r²SCAN gives Ag<sub>3</sub>Ga<sub>2</sub>AlSe<sub>6</sub> in I-4 (T/K = 300) a lattice thermal conductivity of 0.72 W m⁻¹ K⁻¹, a κ<sub>L</sub> (isotopically pure) of 0.72 W m⁻¹ K⁻¹, a lattice thermal conductivity κ<sub>L</sub> for 100 nm grains of 0.59 W m⁻¹ K⁻¹, a thermal diffusivity α (lattice only) of 0.45 mm²/s, a volumetric heat capacity at constant volume of 1.58 MJ/(m³ K) and a mode-heat-capacity-weighted average anharmonic linewidth as a percentage of frequency of 4.9.
r2SCAN+U gives BaCo(SO<sub>4</sub>)<sub>2</sub> in P-1 an ω<sub>max</sub> of 1269 cm^-1, a highest LO phonon frequency at Γ of 1269 cm^-1, a ⟨ω<sub>ph</sub>⟩ of 476 cm^-1, a Debye characteristic temperature from the first moment of the phonon spectrum of 913 K, a width of the largest phonon bandgap of 311 cm^-1 and a ZPVE of 88.5 meV/atom.
r²SCAN gives SmBi<sub>2</sub>O<sub>4</sub>I in P4/mmm an ε(0) of 27.7.
r²SCAN gives BaGa<sub>2</sub>SiS<sub>6</sub> in P1 a highest polar longitudinal optical phonon frequency of 556 cm^-1.
r2SCAN+U predicts that Co3(BO3)(PO4) in Cm has a nearest-neighbour bond length d(B–O) of 1.37 Å, a nearest-neighbour bond length d(P–O) of 1.54 Å and a nearest-neighbour bond length d(Co–O) of 2.01 Å.
HSE06 + SOC gives conduction electrons in bismuth silicon oxide (Bi<sub>12</sub>SiO<sub>20</sub>) in I23 a thermoelectric power (TEP) at 900 K with doping of 1e+18 per cubic centimetre of -677 μV K⁻¹, a thermoelectric power (TEP) at 900 K with doping of 1e+19 per cubic centimetre of -479 μV K⁻¹, a thermoelectric power (TEP) at 900 K with doping of 1e+20 per cubic centimetre of -283 μV K⁻¹ and a thermoelectric power (TEP) at 900 K with doping of 1e+21 per cubic centimetre of -103 μV K⁻¹.
HSE06 + SOC predicts that conduction electrons in Na<sub>4</sub>TeO<sub>5</sub> in P-1 has a thermoelectric power (TEP) at 600 K with doping of 1e+18 per cubic centimetre of -482 μV K⁻¹, a thermoelectric power (TEP) at 600 K with doping of 1e+19 per cubic centimetre of -287 μV K⁻¹ and a thermoelectric power (TEP) at 600 K with doping of 1e+20 per cubic centimetre of -116 μV K⁻¹.
r2SCAN+rVV10 gives MgCd<sub>2</sub>ZnSe<sub>4</sub> in I-4 (T/K = 300) a lattice thermal conductivity of 5.1 W m⁻¹ K⁻¹, a κ<sub>L</sub> (isotopically pure) of 5.2 W m⁻¹ K⁻¹, a lattice thermal conductivity κ<sub>L</sub> for 100 nm grains of 2.4 W m⁻¹ K⁻¹, a thermal diffusivity α (lattice only) of 3.4 mm²/s, a volumetric heat capacity at constant volume of 1.50 MJ/(m³ K) and a mode-heat-capacity-weighted average anharmonic linewidth as a percentage of frequency of 1.5.
r2SCAN+U predicts that Cu6CrO8 in Pm-3 has a constant-volume specific heat capacity at 298 K of 0.517 J g⁻¹ K⁻¹.
r2SCAN + SOC predicts that CdGa<sub>4</sub>As<sub>4</sub>S in R3m (remark: The undoped crystal's own electrons and holes change the coefficient by 10 μV/K or more up to 10¹⁸ per cm³ at 900 K, and the second set's often at heavier doping and lower temperature too. Those values hang on the gap, and on giving electrons and holes the same relaxation time. r2SCAN usually makes a gap too narrow. HSE06 gives these bands a gap of 1.17 eV) has an undoped Seebeck coefficient at 600 K in the density-of-states scattering model of -643 μV K⁻¹ and an undoped Seebeck coefficient at 900 K in the density-of-states scattering model of -424 μV K⁻¹.
HSE predicts that Ba<sub>2</sub>HfTiN<sub>4</sub> in P4mm has a clamped-ion dielectric permittivity ε(∞) of 6.36, an optical refractive index of 2.52, a n<sub>max</sub> − n<sub>min</sub> of 0.068, a normal-incidence reflectance below the band gap of 0.187 and an electronic polarizability of 20.7 Å³ per formula unit.
HSE06 + SOC gives electrons in CsSH in I4/m a thermoelectric power (TEP) at 600 K with doping of 1e+18 per cubic centimetre of -548 μV K⁻¹, a thermoelectric power (TEP) at 600 K with doping of 1e+19 per cubic centimetre of -352 μV K⁻¹, a thermoelectric power (TEP) at 600 K with doping of 1e+20 per cubic centimetre of -175 μV K⁻¹ and a thermoelectric power (TEP) at 600 K with doping of 1e+21 per cubic centimetre of -66 μV K⁻¹.
r2SCAN + SOC gives p-type transport in ScNb<sub>3</sub>(PO<sub>4</sub>)<sub>6</sub> in R3 (remark: The holes are so heavy that they may hop rather than move in bands, which the calculation assumes) a peak thermoelectric power factor per relaxation time at 300 K of 7.7 ×10¹⁰ W/(m K² s), a peak thermoelectric power factor per relaxation time at 600 K of 7.3 ×10¹⁰ W/(m K² s) and a peak thermoelectric power factor per relaxation time at 900 K of 6.8 ×10¹⁰ W/(m K² s).
HSE06 + SOC gives p-type transport in InAsF<sub>6</sub> in R-3 (remark: The holes are so heavy that they may hop rather than move in bands, which the calculation assumes) a thermoelectric power (TEP) at 300 K with doping of 1e+18 per cubic centimetre of 793 μV K⁻¹, a thermoelectric power (TEP) at 300 K with doping of 1e+19 per cubic centimetre of 594 μV K⁻¹, a thermoelectric power (TEP) at 300 K with doping of 1e+20 per cubic centimetre of 396 μV K⁻¹ and a thermoelectric power (TEP) at 300 K with doping of 1e+21 per cubic centimetre of 198 μV K⁻¹.
r²SCAN gives Cu<sub>6</sub>SnWSe<sub>8</sub> in F-43m a highest polar longitudinal optical phonon frequency of 288 cm^-1.
r²SCAN gives SrPdF4 in I4/mcm (remark: By 300 K the gap moves by over half of itself, which is too much for a theory of second order) a single-axis r.m.s. amplitude of vibration of F at 0 K of 6.5 pm, a single-axis r.m.s. amplitude of vibration of F at 300 K of 11.7 pm, a single-axis r.m.s. amplitude of vibration of Sr at 0 K of 4.1 pm, a single-axis r.m.s. amplitude of vibration of Sr at 300 K of 9.3 pm, a single-axis r.m.s. amplitude of vibration of Pd at 0 K of 3.7 pm and a single-axis r.m.s. amplitude of vibration of Pd at 300 K of 8.6 pm.